Computed values

crystal, space group, functional, theoretical Eg [eV], expt.
GaAgO2, "I-42d, tetragonal", r²SCAN+rVV10, 0.4, "GaAgO2 (α, delafossite, R-3m): band gap 2.38 eV"